[DFT-r2SCAN] Ge3 Mn1 S2 Te2 [R-3m]: calculated band gap = 0.23 eV
[DFT-PBEsol] Cd1 Cu2 Si1 Te4 [Ama2], +6.75% shear strain between [100] and [010]: calculated band gap = 0.20 eV
[SCAN0] rhombohedral perovskite LaGaO3, at 1.5 GPa: calculated band gap = 6.77 eV [experiment: LaGaO3 (orthorhombic perovskite, Pnma) at ambient pressure: band gap = 4.4 eV]
[SCAN+rVV10] NiSnCl6 [R-3]: calculated band gap = 2.10 eV
[DFT-PBEsol] Al4 C2 Se1 Sn1 [P-6m2]: calculated band gap = 0.00 eV
[r2SCAN+D3(BJ)] hafnium zirconium titanium sulfide HfZrTiS6 [Cm]: calculated band gap = 0.72 eV
[DFT-HSE06] Ge2 Se1 Te1, two-dimensional (2D) nanosheet, +1.5% biaxial strain in its plane: calculated band gap = 1.45 eV
[HSEsol] W-Co-Ni-Al compound WCo2Ni2Al5 [R3m]: calculated band gap = 0.00 eV
[DFT-PBEsol] barium nickel bismuth oxide BaNiBiO6 [P312], on the lattice of BaPtBiO6: calculated band gap = 0.00 eV
[OFR2] C1 N3 Nb3 Ti1 [P3m1], -0.8% biaxial strain in the (0001) plane: calculated band gap = 0.00 eV
[HSE06@PBE] Ge1 O8 Si2 Zr1 [I-42m]: calculated band gap = 5.41 eV
[rev-vdW-DF2] Bi2 Pb1 Se2 Te2 [P2/m], +1.5% uniaxial strain along [100]: calculated band gap = 0.27 eV
[GW (G₀W₀@PBEsol)] S1 Se1 Sn1 Zn1 [P3m1], +2% biaxial strain in the (0001) plane: calculated band gap = 1.25 eV
[DFT-r2SCAN] As1 La3 S3 [P2_1/m]: calculated band gap = 0.61 eV
[r2SCAN+D3(BJ)] 1T-SiTe2 [P-3m1], -2.4% uniaxial strain along [1-100]: calculated band gap = 0.00 eV
[PBEsol+DMFT] Au-Mn compound Au6Mn5 [Immm] (remark: not the ground state): calculated band gap = 0.00 eV